DFT results

formula & symmetry & theory & heat of formation [eV/atom] \\
\hline
PbSbO2Br & P21/m & r²SCAN+rVV10 & -1.41 \\
trigonal Al$_{3}$PAsSb & P3m1 & PET-MAD-S 1.6 (machine-learned potential) & -0.48 \\
orthorhombic Ga$_{2}$Al$_{2}$PSbAs$_{2}$ & Fmm2 & DFT (PBEsol) & -0.32 \\
tetragonal silver aluminum telluride (AgAlTe$_{2}$) & P4$_{2}$/m & DFT (PBEsol) & -0.20 \\